First-principles data

## Ba3Ga2Al3 in P63/mmc
r²SCAN results
ħω_p (intraband, unscreened): 2.61 eV
smallest principal Drude plasma energy ħω_p: 2.35 eV
lowest plasmon energy: 10.52 eV
percentage of solar radiation absorbed by an opaque slab: 47 %
T_lum (film thickness 10 nm): 23 %
energy width ΔE of the hyperbolic window: 0.00 eV

## Y(SeO4)Cl in C2/m, #12
HSE06 results
computed smallest direct band-gap energy Eg,dir: 4.62 eV
computed band gap with SOC: 4.62 eV

## Ti4AuZn3 in Pmma
r²SCAN results
number of electrons in occupied 3d states per Ti atom: 3.1
barycentre of the filled part of the Ti 3d band referenced to the Fermi energy: -1.51 eV
number of electrons in occupied 5d states per Au atom: 9.5
barycentre of the filled part of the Au 5d band referenced to the Fermi energy: -5.39 eV
number of electrons in occupied 3d states per Zn atom: 9.9
barycentre of the filled part of the Zn 3d band referenced to the Fermi energy: -7.31 eV

## Ce2BrCl5 in Pm, #6
r2SCAN+U results
volume magnetization μ0M: 0.11 T

## La4PdN2 in Cmcm, #63
r²SCAN results
nearest-neighbour bond length d(La–N): 2.51 Å
nearest-neighbour bond length d(La–Pd): 2.92 Å

## Ca3RhC4 in C2/m, #12
r²SCAN results
formation energy per atom: -0.28 eV per atom

## Cs3Ta2OCl10 in I4/mmm
r2SCAN+rVV10 results
mean Bader effective charge QB of Cs: 0.89 e
mean Bader effective charge QB of Ta: 2.56 e
mean Bader effective charge QB of O: -1.11 e
mean Bader effective charge QB of Cl: -0.67 e

## Mn2Fe3Cr(PO4)6 in P1, #1
r2SCAN+U results
44 component of the elastic stiffness tensor in Voigt notation: 58.0 GPa
55 component of the elastic stiffness tensor in Voigt notation: 54.7 GPa
66 component of the elastic stiffness tensor in Voigt notation: 48.9 GPa
14 component of the elastic stiffness tensor in Voigt notation: 4.3 GPa
15 component of the elastic stiffness tensor in Voigt notation: 12.4 GPa
16 component of the elastic stiffness tensor in Voigt notation: -4.1 GPa

## Nb3MoSe8 in Pm, #6
r2SCAN+rVV10 results
nearest-neighbour bond length d(Mo–Se): 2.54 Å
nearest-neighbour bond length d(Nb–Se): 2.59 Å

## NaMo2O2(PO4)(P2O7) in P-1, #2
HSE06 results
computed smallest direct band-gap energy Eg,dir: 3.32 eV

## V5WRu6 in P2/m, #10
r²SCAN results
bulk resistivity times mean free path along the axis where the product is largest: 20.2 ×10⁻¹⁶ Ω m²

## pentascandium octachloride (Sc5Cl8) in C2/m, #12
r2SCAN+rVV10 results
rigidity modulus: 18.4 GPa
E-modulus: 45.4 GPa
Poisson's ratio: 0.23
ρ_calc: 2.78 g/cc
bulk modulus (K): 26.7 GPa
universal anisotropy index (5G_V/GR + KV/KR − 6): 1.1

## MgFe4Sn6 in I-42m, #121
r²SCAN results
11 component of the elastic stiffness tensor in Voigt notation: 135 GPa
12 component of the elastic stiffness tensor in Voigt notation: 32.1 GPa
13 component of the elastic stiffness tensor in Voigt notation: 47.8 GPa
33 component of the elastic stiffness tensor in Voigt notation: 125 GPa
44 component of the elastic stiffness tensor in Voigt notation: 45.5 GPa
66 component of the elastic stiffness tensor in Voigt notation: 29.5 GPa

## CeYP2 in R-3m
r²SCAN results
Ce 5d partial density of states at the Fermi level per eV per Ce atom: 0.14
Ce 4f partial density of states at the Fermi level per eV per Ce atom: 2.74
Y 4d partial density of states at the Fermi level per eV per Y atom: 0.13
P 3p partial density of states at the Fermi level per eV per P atom: 0.034

## Sc3Ru in Pnma, #62
r²SCAN results
ħω_p (intraband, unscreened): 1.76 eV
smallest principal Drude plasma energy ħω_p: 1.59 eV
lowest plasmon energy: 11.21 eV
percentage of solar radiation absorbed by an opaque slab: 44 %
T_lum (film thickness 10 nm): 23 %
energy width ΔE of the hyperbolic window: 0.00 eV

## Ca6PdZn5 in Cmmm, #65
r²SCAN results
bare plasma frequency ωpl: 5.18 eV
r.m.s. Fermi speed: 6.09 ×10⁵ m/s
λ × ρ0: 12.1 ×10⁻¹⁶ Ω m²
ωp,min: 4.90 eV
plasma frequency along the direction where it is highest: 5.35 eV
ρλ along the most favorable axis: 11.2 ×10⁻¹⁶ Ω m²

## CoRuRh2Ir4 in P2/m
r²SCAN results
nearest-neighbour bond length d(Co–Ir): 2.64 Å
nearest-neighbour bond length d(Ru–Ir): 2.64 Å
first-neighbor distance r(Rh–Rh): 2.68 Å

## RbTiP2O7 in P21/c, #14
r2SCAN+U results
46 component of the elastic stiffness tensor in Voigt notation: -0.2 GPa

## Au3Al in C2/m, #12
r²SCAN results
mean Au Bader volume: 20.4 Å³
mean Al Bader volume: 6.5 Å³

## La2Ni4SbP3 in P-4m2
r²SCAN results
principal component of the electric field gradient at the lanthanum site: 4.28 ×10²¹ V/m²
lanthanum electric field gradient (EFG) asymmetry parameter: 0.47
magnitude of the La quadrupole coupling constant: 21.3 MHz
highest nuclear quadrupole resonance frequency of lanthanum: 4.46 MHz
principal component of the electric field gradient at the antimony site: -25.9 ×10²¹ V/m²
antimony electric field gradient (EFG) asymmetry parameter: 0.00

## scheelite-type lead tungstate in I41/a, #88
r²SCAN results
rigidity modulus: 26.5 GPa
E-modulus: 71.1 GPa
Poisson's ratio: 0.34
ρ_calc: 8.36 g/cc
bulk modulus (K): 75.5 GPa
universal anisotropy index (5G_V/GR + KV/KR − 6): 0.77
observed: density 8.23 g/cm³ (scheelite, single crystal, X-ray density, X-ray diffraction), bulk modulus 67 GPa

## Zn2SnSe4 in I-4, #82
r2SCAN+rVV10 results
energy above the convex hull: 27 meV atom⁻¹
E_coh: 3.16 eV per atom
ρ_calc: 5.35 g/cc
ΔEf with SOC: -0.634 eV per atom

## PrNi2In in Pmma, #51
r²SCAN results
Pr 5d partial density of states at the Fermi level per eV per Pr atom: 0.60
Ni 3d partial density of states at the Fermi level per eV per Ni atom: 0.49
In 5s partial density of states at the Fermi level per eV per In atom: 0.036
In 5p partial density of states at the Fermi level per eV per In atom: 0.33

## Ba8Ag2Zn in C2/m, #12
r²SCAN results
remark: metallic, and in good metals electrons carry most of the heat
Pugh's ratio B/G: 1.92
speed of sound (longitudinal): 2.13 km s⁻¹
sound velocity vT (shear mode): 1.18 km s⁻¹
average elastic wave velocity vm: 1.32 km s⁻¹
Debye temperature: 110 K
amorphous limit of the lattice thermal conductivity: 0.20 W/(m K)